Calculated properties

CCSD(T)//ωB97X-D3(BJ) run on gas-phase dissociative electron attachment e⁻ + NMe2Pr → (CH3)2NCHCH2CH3⁻ + H, parent molecule: N,N-dimethylpropylamine (remark: not checked against measurements) finished: thermodynamic threshold energy at 0 K = 4.06 eV
B2GP-PLYP-D3(BJ)//ωB97X-D3(BJ) run on gas-phase ion-pair formation e⁻ + Bi(NMe2)2 → Bi(NMe2)⁺ + NMe2⁻ + e⁻ (remark: not checked against measurements; spin-contaminated) finished: thermodynamic threshold energy at 0 K = 7.95 eV